formula, symmetry, case, method, remark, result
tetragonal AlBrO3Sr2, "P4/nmm, no. 129", -, "r²SCAN+U, at the ground state's structure", -, estimated depth of Ce³⁺'s 5d level below the conduction band 1.06 eV
orthorhombic CuIrLa, "Pnma, no. 62", -, r2SCAN, -, volume 19.8 Å³/atom
monoclinic BiLa12O48Y11, "Cm, no. 8", -, HSE06, -, calculated band gap with spin-orbit coupling 4.41 eV
La4Pd20Sn12H, Pm, no spin, r2SCAN, -, density 9.03 g/cm³; cohesive energy 4.38 eV/atom; states at Fermi level 0.427 per eV per atom
(010) orthorhombic As4La5Se surface, "Immm, no. 71", -, r2SCAN, "on (010), nearest to As and La", barrier to splitting adsorbed NH3 in r2SCAN 1.34 eV; barrier to splitting gaseous NH3 in r2SCAN 0.51 eV; energy of NH3's fragments side by side in r2SCAN 0.46 eV; transition-state energy for splitting NH3 in r2SCAN 0.509 eV
orthorhombic Na2PdSe2, "Cmc21, no. 36", -, r2SCAN, -, shear modulus 15 GPa; Young's modulus 39 GPa
orthorhombic Au3Ga2Sr2, "Cmcm, no. 63", -, r2SCAN, -, calculated band gap 0.00 eV
(001) orthorhombic Hf2In3Zr3 surface, "Immm, no. 71", -, r2SCAN, "on the first side of (001), next to Zr", barrier to splitting adsorbed NH3 in r2SCAN 1.09 eV; energy of NH3's fragments side by side in r2SCAN -1.49 eV; transition-state energy for splitting NH3 in r2SCAN -0.083 eV
Y3InO6, Ia-3, -, r2SCAN, -, electronic permittivity by r2SCAN 3.87
pyrite-type PtBi2, Pa-3, -, r2SCAN, -, formation energy -0.27 eV/atom
Mn4RhS8, C2/m, -, HSE06, -, calculated band gap 0.23 eV
HfZrC, C2/m, (100) surface, r2SCAN, -, adsorption energy of CO by r2SCAN -3.042 eV
Sr2Pt3Ga5, Ibam, "neutral Ga vacancy, Ga-rich", r2SCAN, -, formation energy 1.68 eV
Mg(IO3)2, P21, -, an optimally tuned hybrid with spin-orbit coupling, -, calculated band gap 6.04 eV
monoclinic O11Se2V2, "C2/c, no. 15", -, HSE06, -, calculated band gap 3.74 eV
rhombohedral In2O6SnZn, "R3, no. 146", -, "an optimally tuned hybrid (PBE-based, with a spin-orbit correction)", -, "calculated excess of the least direct gap over the band gap, by the optimally tuned hybrid 0.03 eV"